DFT results

## Ir
PBEsol results
mass density: 22.65 g/cm3
⟨dNN⟩: 2.711 Å
cell parameter a: 3.834 Å
mean bond length between the Ir site and its 12 nearest neighbours: 2.711 Å
experimental value: density = 22.5 g/cm³ (cubic), a = 3.84 Å

## MgZnW2O8 in P2, +3% biaxial strain in the (001) plane
PBE results
cell parameter a: 4.880 Å
lattice parameter b: 5.954 Å
cell parameter along the c axis: 4.883 Å
mass density: 6.853 g/cm3
⟨dNN⟩: 1.891 Å
shortest W nearest-neighbour distance: 1.808 Å

## ZrSe2 in Fm-3m
LDA+SOC results
remark: doubtful
density of electronic states g(E) within roughly 0.2 eV on either side of the Fermi level: 0.523 states/eV per atom

## Sc3TaO7 in No. 20, -2% (001) biaxial strain
revTPSS results
harmonic average of the effective mass of holes over crystal directions: 1.864 m₀

## MgSnZn2O4 in No. 111, at a pressure of 4 GPa
PBE results
lowest zone-center optical phonon frequency (negative if imaginary): 97.38 cm^-1

## Ba2RuNbO6 in No. 225
MACE-MPA-0 (machine-learned potential) results
remark: without LO-TO splitting
ω_max(Γ): 684 cm^-1

## Cd4SSe2Te in No. 6, +2% (001) biaxial strain
LDA results
E_strained − E_unstrained: 5.256 meV per atom
mean biaxial stress (tension positive): 1.489 GPa

## SnSe2, two-dimensional (2D) nanosheet, +1.2% in-plane uniaxial strain perpendicular to the shortest lattice vector
r2SCAN results
calculated Eg^dir: 1.382 eV